Computed values

Within HISS, interstitial hydrogen near the interface between SiO$_2$ and Si(110) (7.7 Å into the Si from interface 1, bonded to 2 Si at charge +1, bonded to 1 Si at charge -1) (remark: one site in one model; a metastable level in HSE06; the same calculation in HSE06 missed its lab check) is found to have a thermodynamic transition level ε(+1/0) relative to the Si valence band maximum of 1.23 eV and a thermodynamic transition level ε(0/-1) relative to the Si valence band maximum of 0.90 eV.